First-principles data

transition-state theory on ωB97M-V//r2SCAN+rVV10 predicts that the ligand transfer F* + SiBr(CH3)3 → Br* + SiF(CH3)3, which hands Br to a top Li atom (originally bonded to 5 F) on (100) LiF (lateral cell area of 1.18 nm²) (remark: r2SCAN+rVV10 missed its lab check on barriers; the products lie above the transition state) has a log10(k/s⁻¹) from the adsorbed state at 150 °C of -3.0, a log10(k/s⁻¹) from the adsorbed state at 250 °C of 0.0 and a log10(k/s⁻¹) from the adsorbed state at 350 °C of 2.0.

r2SCAN with semicore states gives an O atom (bonded to 1 Ga and 2 Zn at 1.80 to 1.91 Å) in a-GaZnO (Ga:Zn = 1:2) (melt-quench model no. 5, without defects) (remark: such values missed their lab check; a learned potential made the glass; the sign means little, as η is near 1) a ¹⁷O quadrupolar coupling constant C_Q of 5.27 MHz.

PBEsol on HSE06 geometries predicts that a complex of titanium incorporated on the zirconium sublattice and hafnium incorporated on the zirconium sublattice in baddeleyite (zirconium(IV) oxide) (charge -2, spin 1, about C1 symmetry, nucleus: Ti with 7 O at 2.15 to 2.34 Å, part of the defect and with the most spin) (remark: transition-metal guests' couplings missed their lab check; the orbital term is left out, and may be large) has an axial component of the ⁴⁷Ti hyperfine tensor, (A∥ − a_iso)/2 of -2.76 MHz.

TASK gives H_i near the a-La2O3/a-HfO2 interface (d = 2.6 Å from interface 1 into a-HfO2, bonding: 1 O (q = +1), 1 Hf + 2 La (q = -1)) (remark: one site in one model; a metastable level in HSE06; the H stays a proton, with its electrons on the stack's own atoms; a charge may be bound only by the small cell; its depth differs with its charge; the same calculation in HSE06 missed its lab check) an ε(0/-1) − E_VBM, a-La2O3 of 1.00 eV.

HSE06 on r2SCAN+rVV10 geometries gives a perovskite BaTiO3/BaZrO3 (001) superlattice (3:1 cation layers per repeat, no external stress) (remark: not checked against measurements) an energy measured from the phase-separated perovskites 0.75 BaTiO3 + 0.25 BaZrO3 of 21.6 meV per formula unit.

r2SCAN-D4/SMD//B3LYP-D4 predicts that In-P bond oxidation in an aqueous medium with Br2 as the oxidizing agent (InP represented by an In(OH)2(H2O)-PH2 cluster) (3 additional explicit water molecules, 1 M etchant, stepwise oxidation) (remark: this method missed its lab check; no saddle was found, so a constrained structure stands in for it; includes the metal's uptake of water; the metal may hold too few waters) has a relative free energy of transition state 1 from the separated reactants, P–Br bond making and Br–Br bond breaking, 25 °C of 9.0 kJ/mol.

HSE06 gives fluorine interstitial in a-In2O3 (site where it relaxes to a fluoride ion in the -1 charge state, d(F–In) = 2.30, 2.33, 2.35 Å, E_F = E_C, μ_F = ½E(F2)) (remark: a learned potential made the glass; not checked against measurements; one site in one model) a formation energy at charge -1 of -2.58 eV.

r2SCAN+rVV10 gives a freestanding (100)-oriented film of rocksalt MgO (Fm-3m, 7 cation layers thick) (bare 3×3 supercell of 79 Å² with 1 Ba substituting for Mg, dopants in cation layer 2 from the surface) (remark: not checked against measurements) a solution energy (taking up rock-salt BaO and giving off rock-salt MgO) of 5.152 eV per Ba and a ΔE_vac(doped) − ΔE_vac(undoped) with ΔE_vac taken as dopant-side face minus far face of -0.18 eV.